{"compound": "Li2PdO2", "space_group": "Immm", "method": "r2SCAN", "softest optical mode frequency at q = 0 (negative if unstable) [cm⁻¹]": 235.5, "Tr(κL)/3 at room temperature [W/m-K]": 23.14, "average κL at room temperature (isotopically pure) [W/m-K]": 24.08}
{"compound": "Zn2Ge2P3Sb", "space_group": "C2", "system": "-1.2% uniaxial strain along [010]", "method": "HSE06", "softest optical mode frequency at q = 0 (negative if unstable) [cm⁻¹]": 81.50}
{"compound": "CrNbWN3", "space_group": "P3m1", "method": "r2SCAN", "remark": "not the ground state; doubtful", "softest optical mode frequency at q = 0 (negative if unstable) [cm⁻¹]": 128.3}
{"compound": "Pt5In", "space_group": "P-62m", "system": "+0.8% biaxial strain parallel to (0001)", "method": "r2SCAN", "softest optical mode frequency at q = 0 (negative if unstable) [cm⁻¹]": 58.12}
{"compound": "MgCdSc8Zr2", "space_group": "I4/mmm", "system": "+0.8% biaxial strain parallel to (110)", "method": "PET-OMat-S (machine-learned potential)", "softest optical mode frequency at q = 0 (negative if unstable) [cm⁻¹]": 65.54}
{"compound": "InAlB2N4", "space_group": "Pmm2", "method": "PBEsol", "softest optical mode frequency at q = 0 (negative if unstable) [cm⁻¹]": 155.2, "Tr(κL)/3 at room temperature [W/m-K]": 24.35, "average κL at room temperature (isotopically pure) [W/m-K]": 24.50}
{"compound": "Cs2Al2As2S", "space_group": "C2/m", "system": "at 4 GPa", "method": "B3LYP", "softest optical mode frequency at q = 0 (negative if unstable) [cm⁻¹]": 56.46}
{"compound": "B19 VPt", "method": "PBEsol", "softest optical mode frequency at q = 0 (negative if unstable) [cm⁻¹]": 94.86}